Calculated properties

We ran GGA-PBE on AuCu2Sn in #40 and found that its E_f is -0.01 eV per atom.
When a neutral niobium-on-titanium antisite in TiTaNbC3 in #44 (vs. pure elements, 30 atoms/cell) is calculated with GGA-PBEsol, the E_form is 0.82 eV.
We ran DFT-LDA on InAl2P2As in #156 and found that its calculated Eg (direct) is 1.483 eV.
When GeSSe in #9 is calculated with HSE06@PBE, the calculated largest energy gap near the Fermi level is 2.780 eV and the calculated HOMO-LUMO gap is 2.780 eV.
When a neutral gallium vacancy (6-fold site) in alpha-Ga4GeO8 (vs. pure elements, 26 atoms/cell) is calculated with PBEsol+D3(BJ) (remark: doubtful: it includes the strain energy of another functional's geometry), the E_form is 10.37 eV.
When ZnCdTe2 in #115 is calculated with PET-MAD-S 1.6 (machine-learned potential), the cell volume per atom is 31.7 Å³/atom.
When arsenic substituting for sulfur (next to 4 Y) in KY2CuS4 in #63 (substituted fraction x = 1/16) is calculated with PET-OMat-S (machine-learned potential), the substitution energy E_sub is 2.34 eV.
When the (001) surface of WMo2Si6 in C222 (13.2 Å film) is calculated with WC, the work function φ is 4.53 eV.
When a slab cut parallel to the (010) plane of InGaAlAs3 (t_film ≈ 10 Å, surface ∥ parent {100}_tet, P replacing the outermost As) is calculated with r2SCAN meta-GGA, the calculated E_gap is 1.11 eV.
We ran PET-MAD-S 1.6 (machine-learned potential) on Sn3GeF8 in #5 and found that its polycrystalline shear wave velocity is 1.198 km s⁻¹ and its θD^el is 153.5 K.
We ran LDA (VWN) on a (001) film of ScAu2 (about 13 Å thick, with Li for the outermost Au) (remark: doubtful) and found that its N(E) within ~0.2 eV of EF is 0.531 states/eV per atom.
When the tetragonal diiron boride (101) surface in #140 (4.8 Å thick film) is calculated with GGA-PBE, the magnetization M is 1.48 Bohr magnetons per atom.